DFT results

We ran HSE06 hybrid DFT on Co$_{2}$PdSn$_{4}$ (R$\bar{3}$m) (remark: without LO-TO splitting) and found that its maximum zone-center phonon frequency (no LO-TO splitting) is 222 cm-1.
We ran AM05 on YInGa (P3m1) and found that its enthalpy of formation is -0.54 eV per atom.